First-principles data

triclinic K3Na2AlGe2S8 (P-1, #2) (temperature: 300) was studied in Boltzmann equation in r2SCAN, where its mean phonon Γ/ω at room temperature (r2SCAN BTE) equals 8.49 %. As measured, Eu2SiO4 (P21/c) has a density of 6.67 g/cm³ (monoclinic, single crystal, 293 K). Within DFT (r2SCAN), monoclinic europium orthosilicate (P21/c, #14) is found to have a density of 6.80 g cm⁻³, a ΔE vs. competing phases of -53 meV atom⁻¹ and a cohesion energy of 6.14 eV atom⁻¹. Within DFT (r2SCAN), monoclinic hafnium pyrophosphate (P21/c, #14) is found to have a magnetic moment per atom of 0.0 Bohr magnetons per atom. Within r2SCAN+rVV10, the (011) surface of Na2MgSiS4 (Pc) (remark: perhaps lowered by a distortion) is found to have a surface energy σ of 0.5 J m-2.